DFT results

Ge(111):H (one H per top Ge atom) after 0.8 nm⁻² of the H is displaced by Cl, 1.25 nm² supercell by r2SCAN+rVV10 (remark: from a provisional projection) => mean ICOHP of the intact back bonds to Ge before the modification (surface Ge bonded to 1 Cl of the added atoms) -5.29 eV, mean ICOHP of the intact back bonds to Ge after the modification (surface Ge bonded to 1 Cl of the added atoms) -5.29 eV